According to HSE06, a cadmium atom occupying a silicon lattice site (CdSi) in low quartz (O₂Si) (charge +1, spin 3/2, about C1 symmetry, nucleus: Si with 4 O at 1.59 to 1.66 Å, 3.78 Å from the atom with the most spin) (remark: a lower, rearranged state exists; the isotropic part lacks core polarization) has an isotropic hyperfine interaction with the ²⁹Si nucleus of 11.7 MHz and an axial component b of the ²⁹Si hyperfine tensor (A∥ = a + 2b) of -0.46 MHz.

At the HSE06 level, a pair made of a titanium atom occupying a silicon lattice site and antisite silicon on the nitrogen sublattice (TiSi–SiN) in beta-N₄Si₃ (charge +3, spin 1, on the N site with 3 Si at a mean 1.74 Å, about Cs symmetry, nucleus: Si with 4 N at 1.70 to 1.79 Å, 3.13 Å from the atom with the most spin, mean of 2 alike) (remark: the isotropic part lacks core polarization) shows an isotropic hyperfine interaction with the ²⁹Si nucleus of -2.03 MHz and an axial component b of the ²⁹Si hyperfine tensor (A∥ = a + 2b) of -0.45 MHz.

At the HSE06 level, a pair made of a missing oxygen atom and a lanthanum atom occupying a zirconium lattice site (VO–LaZr) in O₄SiZr in I4₁/amd (charge +2, spin 1/2, about C1 symmetry, nucleus: Si with 4 O at 1.60 to 1.65 Å, 1.65 Å from the atom with the most spin) (remark: the defect's images may have set the spin's place; the isotropic part lacks core polarization) shows an isotropic hyperfine interaction with the ²⁹Si nucleus of 25.7 MHz and an axial component b of the ²⁹Si hyperfine tensor (A∥ = a + 2b) of -0.91 MHz.

At the r²SCAN on HSE06 geometries level, a copper atom occupying a hafnium lattice site (CuHf) in zircon-type HfO₄Si (charge -2, spin 1/2, about C2v symmetry, nucleus: Si with 4 O at 1.62 to 1.64 Å, 3.51 Å from the atom with the most spin, mean of 2 alike) (remark: the isotropic part lacks core polarization) shows an isotropic hyperfine interaction with the ²⁹Si nucleus of -9.96 MHz and an axial component b of the ²⁹Si hyperfine tensor (A∥ = a + 2b) of -1.41 MHz.

According to r²SCAN on HSE06 geometries, a sulfur atom occupying a silicon lattice site (SSi) in zinc-blende GeSi in F4̄3m (an ordered alloy, charge +1, spin 1/2, about Td symmetry, nucleus: Si with 4 Ge at 2.39 to 2.41 Å, 2.39 Å from the atom with the most spin, mean of 12 alike) (remark: the isotropic part lacks core polarization) has an isotropic hyperfine interaction with the ²⁹Si nucleus of 4.52 MHz and an axial component b of the ²⁹Si hyperfine tensor (A∥ = a + 2b) of 0.25 MHz.

According to PBEsol on HSE06 geometries, a pair made of substitutional selenium and substitutional platinum (SeSi–PtSi) in diamond cubic Si in Fd3̄m (charge +1, spin 1/2, about C1 symmetry, nucleus: Si with 4 Si at 2.35 to 2.36 Å, 5.97 Å from the atom with the most spin) (remark: sensitive to the k-mesh; rough, as it's sensitive to the k-mesh; the isotropic part lacks core polarization) has an isotropic hyperfine interaction with the ²⁹Si nucleus of -8.02 MHz and an axial component b of the ²⁹Si hyperfine tensor (A∥ = a + 2b) of -2.00 MHz.

According to PBEsol on HSE06 geometries, a pair made of a scandium atom occupying a silicon lattice site and an aluminum atom occupying a silicon lattice site (ScSi–AlSi) in 4H-CSi (4H polytype, charge -1, spin 1/2, on the hexagonal site of Si and the quasi-cubic site of Si, about Cs symmetry, nucleus: Si with 4 C at 1.83 to 1.88 Å, 1.83 Å from the atom with the most spin, mean of 2 alike) (remark: the isotropic part lacks core polarization) has an isotropic hyperfine interaction with the ²⁹Si nucleus of 18.0 MHz and an axial component b of the ²⁹Si hyperfine tensor (A∥ = a + 2b) of 0.26 MHz.

According to r²SCAN on HSE06 geometries, Be on C's site next to Si on C's site in C in Fd-3m (charge -1, spin 1/2, about C3v symmetry, nucleus: Si with 3 C at 1.75 Å and 1 Be at 1.86 Å, part of the defect and with the most spin) (remark: the isotropic part lacks core polarization) has an isotropic hyperfine interaction with the ²⁹Si nucleus of -605 MHz and an axial component b of the ²⁹Si hyperfine tensor (A∥ = a + 2b) of -60.0 MHz.

At the PBEsol on HSE06 geometries level, a pair made of the nitrogen self-interstitial and a silicon atom occupying an aluminum lattice site (Nᵢ–Si_Al) in wurtzite AlN (charge -1, spin 1/2, about C1 symmetry, nucleus: Si with 4 N at 1.71 to 1.85 Å, part of the defect and with the most spin) (remark: this charge is never the stable one; the isotropic part lacks core polarization) shows an isotropic hyperfine interaction with the ²⁹Si nucleus of -315 MHz and an axial component b of the ²⁹Si hyperfine tensor (A∥ = a + 2b) of -24.7 MHz.

At the DD-PBE0 on HSE06 geometries level, Li on Ga's site next to Si on Ga's site in β-Ga2O3 in C2/m (charge 0, spin 1/2, on the Ga site with 4 O at a mean 1.84 Å and the Ga site with 4 O at a mean 1.84 Å, about C1 symmetry, nucleus: Si with 4 O at 1.60 to 1.67 Å, part of the defect, 4.64 Å from the atom with the most spin) (remark: the isotropic part lacks core polarization) shows an isotropic hyperfine interaction with the ²⁹Si nucleus of 0.10 MHz and an axial component b of the ²⁹Si hyperfine tensor (A∥ = a + 2b) of -0.13 MHz.

At the DD-PBE0 on HSE06 geometries level, N on O's site next to Si on Al's site in alpha-Al2O3 in R-3c (charge -1, spin 1/2, about C1 symmetry, nucleus: Si with 1 N at 1.68 Å and 2 O at 1.76 to 1.77 Å, part of the defect and with the most spin) (remark: this charge is never the stable one; the isotropic part lacks core polarization) shows an isotropic hyperfine interaction with the ²⁹Si nucleus of -2098 MHz and an axial component b of the ²⁹Si hyperfine tensor (A∥ = a + 2b) of -59.9 MHz.

According to PBEsol on HSE06 geometries, a pair made of a silicon atom occupying an indium lattice site and antisite phosphorus on the indium sublattice (SiIn–PIn) in zinc-blende InP (charge +2, spin 1/2, about Cs symmetry, nucleus: Si with 4 P at 2.28 to 2.30 Å, part of the defect, 2.28 Å from the atom with the most spin) (remark: the isotropic part lacks core polarization) has an isotropic hyperfine interaction with the ²⁹Si nucleus of -26.1 MHz and an axial component b of the ²⁹Si hyperfine tensor (A∥ = a + 2b) of -3.30 MHz.

According to PBEsol on HSE06 geometries, vanadium (V, which isn't a vacancy) on Si's site in Si2N2O in Cmc21 (charge 0, spin 1/2, about C1 symmetry, nucleus: Si with 1 O at 1.62 Å and 3 N at 1.72 Å, 3.03 Å from the atom with the most spin, mean of 2 alike) (remark: the isotropic part lacks core polarization) has an isotropic hyperfine interaction with the ²⁹Si nucleus of -37.9 MHz and an axial component b of the ²⁹Si hyperfine tensor (A∥ = a + 2b) of -2.14 MHz.